Q: What does DFT (LDA) give for L12 Pd3Pt?
A: The ΔE_mix vs. Fm-3m Pt and Fm-3m Pd is -23.89 meV/atom.

Q: What does DFT (PBEsol) give for the (100) surface plane of titanium tantalum silicide TiTaSi2 (space group Immm, #71) (t_film = 7.1 Å)?
A: The WF is 4.25 eV.

Task: estimate the DFT (PBEsol) result for the (010) surface plane of calcium lead fluoride CaPbF4 (space group P2_1/m, #11) (t_film = 5.6 Å).
Answer: E_vac − E_CBM 1.74 eV

Q: What does DFT (PBEsol) give for intermetallic Fe3Co2Ir2In (space group Pmmm, #47)?
A: The N(E) within ~0.4 eV of E_F is 0.782 states/eV per atom, the spin polarization near the Fermi level is -48.20 %, the largest on-site spin moment is 2.901 μB and the formation energy referenced to the Pmmm phases of Fe3Ir4In and Fe3Co4In is -7.689 meV/atom.

Task: estimate the MEAM (force field) result for intermetallic MnFe5 (space group P2/m, #10).
Answer: lowest optical phonon frequency at Γ (imaginary shown as negative) 108.5 cm-1

Q: What does DFT (PBEsol) give for a Si atom occupying a Sn lattice site (SiSn) (site 2 of 2) in hafnium tin oxide HfSn3O8 (space group C222, #21) (1/12 substitution)?
A: The substitution energy is -1.90 eV.

Q: What does MS2 give for a neutral Al self-interstitial (Al_{i}) in ordered AlAs0.5P0.5 (space group P3m1, #156) (48-atom host supercell)?
A: The calculated largest spacing between adjacent energy levels near the Fermi level is 0.204 eV and the calculated energy separation between the highest filled and lowest empty states is 0.000 eV.

Q: What does MACE-MPA-0+D3(BJ) (machine-learned potential) give for a neutral Ni vacancy in half-Heusler TiNiSn (space group F-43m) (24-atom cell, from the pure elements)?
A: The E_form is 2.17 eV.

Task: estimate the DFT (LDA) result for a (110)-oriented cubic indium nitride surface (t_film = 5.4 Å).
Answer: surface energy per unit area 1.67 J/m²

Q: What does DFT (PBE) give for Ge1 O8 Si2 Sn1 (space group P-1, #2)?
A: The formation energy per atom is -1.94 eV atom⁻¹.

Task: estimate the DFT (PBE) result for Pb2 S3 Se1 Sn2 (space group P4/mmm, #123) (remark: doubtful: the cell and its end members may not have kept one structure).
Answer: formation energy referenced to the Pm-3m phases of Pb4SeS3 and Sn4SeS3 9.988 meV/atom

Task: estimate the DFT (r2SCAN) result for a (110)-oriented rock-salt lead selenide surface (t_film = 6.6 Å).
Answer: calculated E_g 0.00 eV
Measurements on bulk PbSe (NaCl type, Fm-3m) find a band gap of 0.26 eV (at L).